DFT results

Li2MgB2 [R-3m] by linear response in r2SCAN → λep 0.45
H1 Mo1 O5 Tl1 Zn1 [Pnma], start: r²SCAN by GW (G₀W₀@r2SCAN) → computed bandgap energy 4.94 eV